Intact adsorbed O3 on fluorinated monoclinic HfO2(-111), with 18.3 F per nm² (coverage 0.76 per nm²) was studied in r²SCAN on r²SCAN+rVV10 geometries (remark: the surface is metastable, as it has a lower form), where its vacuum-level shift upon adsorption (vs. the adsorbate-free surface) equals -0.38 eV.